DFT results

We ran r²SCAN ΔSCF on r²SCAN+rVV10 geometries on a surface Mo atom (bonded to 10 Mo, and to Cl of the adsorbate; level with the adsorbate-free surface's top heavy atom; one of 4 alike) beside reacted SiCl2 (split into Si (on Mo) and 2 × Cl (on Mo)) on bare Mo(110) surface (adsorbed at a surface density of 0.89 × 10¹⁴ per cm²) (remark: its lab check passed, but had no case like this; other products may be lower) and found that its Mo 3d5/2 core-level binding energy relative to EF (calibrated against one experimental peak) is 227.73 eV, its ΔBE(Mo 3d5/2) vs. the substrate peak is -0.16 eV, its initial-state contribution to the substrate-referenced molybdenum 3d5/2 binding-energy shift is -0.04 eV and its Mo 3d5/2 final-state shift vs. the substrate line is -0.12 eV.